DFT results

O3TaZn in P-1, No. 2 by HSEsol → magnetic moment 0.0 μB per atom
AsRh4Zn3 in P4/mmm, No. 123 by DFT-r2SCAN → magnetic moment 0.0 μB per atom
AgCuHgSnTe4 in I-4, No. 82 by DFT-r2SCAN → magnetic moment 0.0 μB per atom
Ag2CdSnSeS3 in Cm by r²SCAN+rVV10 → magnetic moment 0.0 μB per atom
BaGa2H2 in P-3m1, No. 164 by DFT-r2SCAN → magnetic moment 0.0 μB per atom
NNb3Zn3 in Fd-3m, No. 227 by DFT-r2SCAN → magnetic moment 0.0 μB per atom
Hf2Pd in I4/mcm, No. 140 by DFT-r2SCAN → magnetic moment 0.0 μB per atom
Cs4Ti3S14 in C2/c by r²SCAN+rVV10 → magnetic moment 0.0 μB per atom
B2 AlCo in Pm-3m, No. 221 by DFT-r2SCAN → magnetic moment 0.0 μB per atom
Mg3Na5O10Sb2 in P1, No. 1 by r²SCAN+U → magnetic moment 0.0 μB per atom
AlCeNi2 in P6_3/mmc, No. 194 by DFT-r2SCAN → magnetic moment 0.0 μB per atom
As4CdMgSi2 in I-4, No. 82 by r²SCAN+rVV10 → magnetic moment 0.0 μB per atom
Y5P4Se in Immm by DFT-r2SCAN → magnetic moment 0.0 μB per atom
Ag2O3Ti in C2/c, No. 15 by DFT-r2SCAN → magnetic moment 0.0 μB per atom
C2NiY in Amm2, No. 38 by DFT-r2SCAN → magnetic moment 0.0 μB per atom
Ag2S4SnSr in I222, No. 23 by DFT-r2SCAN → magnetic moment 0.0 μB per atom
AgCl6K2Rh in P-3m1, No. 164 by r²SCAN+rVV10 → magnetic moment 0.0 μB per atom
BiBrTe in Pmmn, No. 59 by r²SCAN+rVV10 → magnetic moment 0.0 μB per atom
NiPdSn4 in P4/mmm by DFT-r2SCAN → magnetic moment 0.0 μB per atom
MgHfN2 in R-3m by r²SCAN+rVV10 → magnetic moment 0.0 μB per atom
LuO2Rb in R-3m, No. 166 by DFT-HSE06 → magnetic moment 0.0 μB per atom
Sr2AgAl3 in Cm by DFT-r2SCAN → magnetic moment 0.0 μB per atom
Ba(BrO3)2 in Fdd2 by DFT-r2SCAN → magnetic moment 0.0 μB per atom
MgNi2Sc6 in Immm, No. 71 by DFT-r2SCAN → magnetic moment 0.0 μB per atom